We ran r2SCAN with HSE06 band edges on zirconium replacing aluminum in Al$_2$MgO$_4$ spinel (#227) (remark: such peaks were too low in GaN; this method missed its lab check on levels) and found that its peak photon energy emitted if hole capture by the 0 charge state is radiative is 4.45 eV.
When a palladium interstitial in HfSiO$_4$ (#141) is calculated with r2SCAN with HSE06 band edges (remark: a lower state may be missing; such peaks were too low in GaN), the free-to-bound emission peak (radiative electron capture, initial q = +1) is 2.61 eV.
We ran r2SCAN with HSE06 band edges on Se on O's site in ferroelectric LiTaO3 (R3c) (remark: such peaks were too low in GaN) and found that its peak photon energy emitted if hole capture by the 0 charge state is radiative is 1.72 eV.
We ran r2SCAN with HSE06 band edges on gold replacing aluminum in ordered AlSb$_{0.125}$As$_{0.875}$ (#216) (ordered-alloy host, Wyckoff position 16e, coordinated by 3 As and 1 Sb (mean bond length 2.49 Å)) (remark: such peaks were too low in GaN) and found that its free-to-bound emission peak (radiative electron capture, initial q = 0) is 0.83 eV.
When carbon replacing hafnium in 1T-HfS$_2$ (#164) is calculated with r2SCAN+rVV10 with HSE06 band edges (remark: such peaks were too low in GaN), the peak photon energy emitted if hole capture by the -2 charge state is radiative is 0.71 eV.
We ran r2SCAN with HSE06 band edges on a silver interstitial in rhombohedral TiBaO$_3$ (remark: a lower state may be missing; such peaks were too low in GaN) and found that its peak photon energy emitted if hole capture by the +1 charge state is radiative is 0.90 eV.
We ran r2SCAN with HSE06 band edges on nickel replacing yttrium in rhombohedral YOF (#166) (remark: such peaks were too low in GaN; this method missed its lab check on levels) and found that its free-to-bound emission peak (radiative electron capture, initial q = 0) is 2.99 eV.
We ran r2SCAN with HSE06 band edges on molybdenum replacing indium in ordered In$_{0.25}$Al$_{0.75}$P (#215) (ordered alloy) (remark: such peaks were too low in GaN) and found that its peak photon energy emitted if hole capture by the 0 charge state is radiative is 1.29 eV.
When a chromium interstitial in 2H-MoSe$_2$ is calculated with r2SCAN+rVV10 with HSE06 band edges (remark: a lower state may be missing; a charge may not be stable; such peaks were too low in GaN), the free-to-bound emission peak (radiative electron capture, initial q = +2) is 1.16 eV.
When rhodium replacing magnesium in ordered Mg$_{0.125}$Zn$_{0.875}$Se (#216) (ordered alloy) is calculated with r2SCAN with HSE06 band edges (remark: such peaks were too low in GaN), the free-to-bound emission peak (radiative electron capture, initial q = +1) is 1.66 eV.
When iron replacing gallium in ordered Ga$_{0.25}$Al$_{0.75}$P (#215) (ordered alloy) is calculated with r2SCAN with HSE06 band edges (remark: such peaks were too low in GaN; this method missed its lab check on levels), the peak photon energy emitted if hole capture by the -1 charge state is radiative is 1.28 eV.
We ran r2SCAN with HSE06 band edges on rhenium replacing beryllium in α-BeO (remark: such peaks were too low in GaN) and found that its peak photon energy emitted if hole capture by the 0 charge state is radiative is 4.16 eV.
When a palladium interstitial in orthorhombic Sb$_2$Se$_3$ is calculated with r2SCAN+rVV10 with HSE06 band edges (remark: a lower state may be missing; such peaks were too low in GaN), the peak photon energy emitted if hole capture by the -2 charge state is radiative is 0.56 eV.
We ran r2SCAN with HSE06 band edges on silver replacing zinc in ordered Mg$_{0.5}$Zn$_{0.5}$O (#26) (ordered alloy) (remark: such peaks were too low in GaN; this method missed its lab check on levels) and found that its peak photon energy emitted if hole capture by the -1 charge state is radiative is 1.41 eV.
We ran r2SCAN with HSE06 band edges on rhodium replacing aluminum in Al$_3$YN$_4$ (#8) (ordered-alloy cell, site 2a, N coordination number 4, mean interatomic distance to these N atoms 1.95 Å) (remark: such peaks were too low in GaN) and found that its free-to-bound emission peak (radiative electron capture, initial q = +1) is 1.61 eV.
We ran r2SCAN with HSE06 band edges on a palladium interstitial in C-type La$_2$O$_3$ (remark: a lower state may be missing; such peaks were too low in GaN) and found that its free-to-bound emission peak (radiative electron capture, initial q = +2) is 1.35 eV.
When cerium replacing silicon in β-Si$_3$N$_4$ is calculated with DD-RSH-CAM (remark: not checked against measurements), the peak photon energy emitted if hole capture by the -1 charge state is radiative is 1.73 eV and the emission FWHM at 300 K for hole capture in charge state -1 is 0.92 eV.
We ran r2SCAN with HSE06 band edges on silver replacing gallium in luzonite Ga$_{0.75}$Al$_{0.25}$As (ordered alloy) (remark: such peaks were too low in GaN) and found that its free-to-bound emission peak (radiative electron capture, initial q = -1) is 0.73 eV.
We ran r2SCAN with HSE06 band edges on copper replacing zinc in ordered ZnSe$_{0.25}$S$_{0.75}$ (#215) (ordered alloy) (remark: such peaks were too low in GaN; this method missed its lab check on levels) and found that its free-to-bound emission peak (radiative electron capture, initial q = 0) is 1.80 eV.
We ran r2SCAN with HSE06 band edges + a polaron self-interaction correction on hafnium replacing indium in ordered In$_{0.25}$Al$_{0.75}$As (#215) (ordered alloy) (remark: such peaks were too low in GaN; this method missed its lab check on levels) and found that its peak photon energy emitted if hole capture by the 0 charge state is radiative is 1.55 eV.
We ran r2SCAN with HSE06 band edges on bromine replacing nitrogen in BN (#216) (remark: an unsure finite-size correction; such peaks were too low in GaN) and found that its peak photon energy emitted if hole capture by the +1 charge state is radiative is 3.32 eV.
We ran r2SCAN with HSE06 band edges on arsenic replacing zinc in SnZn$_2$O$_4$ (#91) (at the 4a Wyckoff position with 6 O nearest neighbours, average distance 2.13 Å) (remark: such peaks were too low in GaN) and found that its peak photon energy emitted if hole capture by the +1 charge state is radiative is 0.79 eV.